Simulation summary

Calculations on SiC (polytype 3C, space group F-43m, dopant Cd, Si-site dopant occupancy 3.12%, concentration 1.5×10²¹ cm⁻³) (periodic array of neutral dopants, at the undoped r2SCAN lattice, site symmetry -43m) with DFT-r2SCAN (remark: not checked against measurements) yield a mean nearest-neighbor distance of Cd of 2.156 Å, a displacement of Cd from the lattice site of 0.00 Å, a magnetic moment per dopant of 2 μB and a mean nearest-neighbor distance of the replaced atom in the undoped host of 1.887 Å.